| Crystal | Space group | System | Theory | Density of states within about 0.2 eV of the Fermi level [states/eV per atom] |
|---|---|---|---|---|
| orthorhombic Cd1 S1 Se1 Sn1 | Pmm2, No. 25 | under 8 GPa pressure | rVV10 | 0.216 |